At the PBEsol ΔSCF on r2SCAN+rVV10 geometries level, a surface Ir atom (bonded to O and 9 Ir, and to O of the adsorbate; 1.1 Å below the adsorbate-free surface's top heavy atom; one of 2 alike) beside intact adsorbed HCHO on Ir(111), with a quarter layer of O in fcc hollows (2×2) (coverage 0.98 per nm²) (remark: at best metastable, as a reacted form is lower) shows an Ir 4f7/2 binding energy (referenced to the Fermi level, calibrated to one measured line) of 61.03 eV and an Ir 4f7/2 BE shift from the substrate signal of 0.23 eV.